Calculated properties

Mg₆Pd₂Ga [P-3m1, no. 164]
functional: DFT-HSE06
calculated bandgap energy: 0.00 eV